First-principles data

We ran DFT (r2SCAN) on tetragonal perovskite rubidium tantalate [P4mm, no. 99] and found that its calculated density is 7.86 g/cc, its signed distance to the hull of all other phases (positive above) is 21 meV/atom and its cohesive energy of the solid is 6.28 eV atom⁻¹.